Computed values

A sheet of HfZrV2S8 was studied in PW91, where its WF equals 6.0 eV. Within SevenNet-0 (machine-learned potential), the (100) CuAgZr4 surface (C2/m) (22.7 Å film) is found to have a γ_surf of 1.8 J m-2. Within PBEsol, the (100) surface of K2PtH4 (I4/mmm) (14.2 Å film) is found to have an E_vac − E_VBM of 5.0 eV. Within LAK, the (010) Sc2LuN3 surface (Immm) (9.2 Å film) is found to have an E_vac − E_VBM of 3.6 eV. Within MACE-MPA-0 (machine-learned potential), the (11-20) Al2AsP surface (P3m1) (5.9 Å film) is found to have a γ_surf of 0.7 J m-2. Pb substituting for In in spinel CdIn2O4 (Fd-3m) (1 in 8) was studied in PBEsol (remark: doubtful: it includes the strain energy of another functional's geometry), where its substitution energy equals 2.0 eV. Within vdW-DF-C09, a two-dimensional structure of TaSSe (P6_3mc) (1 layer) is found to have a DOS within ~0.2 eV of EF of 0.811 states/eV per atom. Within r²SCAN, the (100) surface of HfO2 (Pca21) (10.5 Å film) is found to have an E_vac − E_VBM of 7.4 eV. Zr3Sr2BaO9 (P-3m1) was studied in AM05 (remark: doubtful: it includes the strain energy of another functional's geometry), where its ΔE_mix vs. Pm-3m BaZrO3 and Pm-3m SrZrO3 equals 0.929 meV per atom. A two-dimensional structure of BiSbS3 (Cm) (2 layers) was studied in PBE+D3, where its calculated min. direct gap equals 0.869 eV. Within PBEsol, the (110) δ-TiH2 surface (10.8 Å film) is found to have a slab thickness between the outermost nuclei of 9.404 angstrom and a smallest interatomic separation of 1.781 angstrom. A neutral H interstitial defect (H_{i}) in B2 RuZr (32-atom cell) was studied in r2SCAN+D3(BJ)-ATM, where its DOS within ~0.4 eV of EF equals 0.333 states/eV per atom.